Simulation summary

formula & space group & case & functional & remark & substitution energy E$_{sub}$ [eV] \\
\hline
1T-TiSe$_2$ & No. 164 & point defect Bi$_{\mathrm{Ti}}$, 1 in every 9 substituted & PET-OMat-S (machine-learned potential) & doubtful: it includes the strain energy of another functional's geometry & 3.39 \\
Al$_2$MnCu & No. 123 & point defect Co$_{\mathrm{Cu}}$, 1 in every 8 substituted & GGA-PBEsol & - & -0.72 \\